First-principles data

Crystal	Symmetry	System	Theory	Result
SrAl2P2	No. 194	-	r²SCAN	electron effective mass for density of states calculations 1.5 m0; effective density of states in the conduction band at room temperature 4.8e+19 per cm³; energy offset of the second conduction band from the first 0.00 eV; hole effective mass m_h* 0.25 m0; valence-band density-of-states effective mass 0.33 m0; 300 K effective density of valence-band states N_V 4.7e+18 per cm³
MgCd3Br8	No. 166	-	r2SCAN with spin–orbit coupling	SOC-induced valence-band spin splitting 0.00 meV; spin-splitting parameter α of the valence band 0.00 eV Å; SOC-induced conduction-band spin splitting 0.00 meV; conduction-band spin-splitting constant α 0.00 eV Å
Mg3Pd2Au3	No. 47	-	r²SCAN	closest Mg–Pd contact distance 2.77 Å; closest Mg–Au contact distance 2.78 Å; shortest Au–Au distance 2.87 Å
Heusler Cu2HfAl	-	-	r²SCAN	volume-normalized absorption cross section of a small nanosphere in water (400–700 nm) 17 μm²/μm³; volume-normalized absorption cross section of a small nanosphere in water (700–1350 nm) 7.4 μm²/μm³
RbPbInBr6	No. 163	-	r2SCAN+rVV10	E_form -1.22 eV/atom
Sc4SnCBi	Cmcm	-	r²SCAN	elastic modulus c11 166 GPa; elastic modulus c12 31.9 GPa; elastic modulus c13 45.6 GPa; elastic modulus c22 174 GPa; elastic modulus c23 32.1 GPa; elastic modulus c33 165 GPa
Ca2Zn2Ge	No. 12	-	r²SCAN	closest Zn–Ge contact distance 2.59 Å; shortest Zn–Zn distance 2.60 Å; closest Ca–Ge contact distance 3.00 Å
Ta6Nb5Sb	Immm	-	r²SCAN	ε_2 at 3 eV excluding the intraband (Drude) term 17; ε_2 at 5 eV excluding the intraband (Drude) term 17
CdSnF6	No. 148	-	HSE06	computed direct gap E_g^dir 6.25 eV; computed E_g (with SOC) 6.24 eV; computed SOC-corrected minimum direct gap 6.24 eV
MgCuGa2	No. 63	-	r²SCAN	λ at the reflectance dip 720 nm; minimum reflectance of the dip 62 %
InAlO3	Pnma	-	r²SCAN	occupation n_2p per O atom 5.0; VBM-referenced center of mass of the occupied O 2p partial DOS -2.21 eV
Cu3ZnAl2	No. 74	-	r²SCAN	elastic modulus c44 118 GPa; elastic modulus c55 14.5 GPa; elastic modulus c66 118 GPa
Y6TeSe3S2	No. 12	-	r²SCAN	bulk resistivity times mean free path along the axis where the product is largest 30.0 ×10⁻¹⁶ Ω m²
SrFeAlO4	No. 82	-	r2SCAN+U	Pugh's ratio B/G 2.32; longitudinal speed of sound 4.89 km s⁻¹; transverse speed of sound 2.56 km s⁻¹; average sound velocity 2.86 km s⁻¹; Debye temperature 346 K; minimum lattice contribution to the thermal conductivity 0.92 W/m·K
ScCo5	No. 216	-	r²SCAN	Bader volume averaged over Sc sites 9.8 Å³; Bader volume averaged over Co sites 13.1 Å³
KPt2Se3	No. 166	-	r2SCAN+rVV10	mean Bader charge on potassium atoms 0.82 e; mean Bader charge on platinum atoms -0.01 e; mean Bader charge on selenium atoms -0.27 e
Rh8PdPt2	C2/m	-	r²SCAN	plasma frequency ω_p 6.69 eV; root-mean-square Fermi velocity 4.13 ×10⁵ m/s; ρλ 4.92 ×10⁻¹⁶ Ω m²; minimum plasma energy ħω_p 6.28 eV; max. plasma freq. 7.14 eV; ρ × λ (best axis) 4.39 ×10⁻¹⁶ Ω m²
Mn2CoIn	Imm2	-	r²SCAN	normalized volume derivative of the magnetic moment, (V/M)(dM/dV) 0.54; bulk modulus 98.9 GPa
Ba5Ca7	Pmm2	-	r²SCAN	Bader volume averaged over Ba sites 50.1 Å³; Bader volume averaged over Ca sites 53.7 Å³
La2MnIr3Ge4	No. 115	193Ir Mössbauer parameters	r²SCAN	mean isomer shift δ with respect to metallic iridium 0.37 mm/s
Hf7SiO16	No. 2	-	r²SCAN	hull distance 97 meV atom⁻¹; cohesive energy 7.56 eV/atom; theoretical density 9.44 g/cc; DFT+SOC formation energy -3.613 eV/atom; cohesive energy including spin-orbit coupling 7.46 eV/atom
Ni2Pt8Cu	No. 12	-	r²SCAN	abs(C_Q) for Cu 1.67 MHz; maximum copper nuclear quadrupole resonance (NQR) frequency 0.889 MHz
CaCrCuAs2	No. 119	-	r²SCAN	magnetization 0.37 T; spin polarization P at the Fermi energy 97 %
CoTe6O13	No. 2	-	r2SCAN+U	elastic modulus c24 -1.4 GPa; elastic modulus c25 8.1 GPa; elastic modulus c26 -10.7 GPa; elastic modulus c34 -10.9 GPa; elastic modulus c35 -6.0 GPa; elastic modulus c36 1.8 GPa